Calculated properties

| Compound | Space group | System | Method | Result |
|---|---|---|---|---|
| CoCu8 | I4/mmm | - | r2SCAN | magnetization M 0.19 Bohr magnetons per atom |
| Sr2SbBr | I41/amd | (101) surface, 5.8 Å film | r2SCAN | VBM depth below vacuum 3.15 eV |
| gamma-molybdenum monocarbide | - | Na-on-Mo substitution, 1 in 18 | vdW-DF3-opt2 | density of states N(E) averaged over approximately E_F ± 0.4 eV 0.326 states/eV per atom |
| ZrMoGe | Pnma | (001) face, 12.4 Å film | vdW-DF2 | density of states N(E) averaged over approximately E_F ± 0.2 eV 0.609 states/eV per atom |